First-principles data

MoN in P63/mmc, -0.8% biaxial strain in the (0001) plane | PET-OMAD-S (machine-learned potential) (remark: without LO-TO splitting) | highest phonon wavenumber at q = 0 (without LO–TO splitting) 626 1/cm
Ta2HfC3 in No. 164 | SevenNet-0 (machine-learned potential) (remark: without LO-TO splitting) | highest phonon wavenumber at q = 0 (without LO–TO splitting) 591 1/cm
ZrAl2BaO6 in No. 155 | SevenNet-l3i5 (machine-learned potential) (remark: without LO-TO splitting) | highest phonon wavenumber at q = 0 (without LO–TO splitting) 719 1/cm
BiMgK in No. 129 | PET-OMat-S (machine-learned potential) (remark: without LO-TO splitting) | highest phonon wavenumber at q = 0 (without LO–TO splitting) 234 1/cm
Zn3Sb2P4 in No. 215 | MACE-MPA-0 (machine-learned potential) (remark: without LO-TO splitting) | highest phonon wavenumber at q = 0 (without LO–TO splitting) 250 1/cm
LiAgSe in No. 123 | DFT-PBE (remark: without LO-TO splitting) | highest phonon wavenumber at q = 0 (without LO–TO splitting) 260 1/cm
Al2GaSc3N6 in No. 8 | MACE-MPA-0 (machine-learned potential) (remark: without LO-TO splitting) | highest phonon wavenumber at q = 0 (without LO–TO splitting) 710 1/cm
BiInAu3 in No. 10 | SevenNet-l3i5 (machine-learned potential) (remark: without LO-TO splitting) | highest phonon wavenumber at q = 0 (without LO–TO splitting) 127 1/cm
ReW3V4Zr4 in No. 12 | PET-OMat-S (machine-learned potential) (remark: without LO-TO splitting) | highest phonon wavenumber at q = 0 (without LO–TO splitting) 316 1/cm
NiAs-type NiTe, (0001) plane strained biaxially by +1%, remaining dimensions unchanged | DFT-PBEsol (remark: without LO-TO splitting) | highest phonon wavenumber at q = 0 (without LO–TO splitting) 212 1/cm
SnRb2BrClI4 in No. 107 | PET-MAD-S 1.6 (machine-learned potential) (remark: without LO-TO splitting) | highest phonon wavenumber at q = 0 (without LO–TO splitting) 269 1/cm
ordered InP0.5As0.5 in No. 115, -1% biaxial strain parallel to (100) | DFT (LDA) (remark: without LO-TO splitting) | highest phonon wavenumber at q = 0 (without LO–TO splitting) 311 1/cm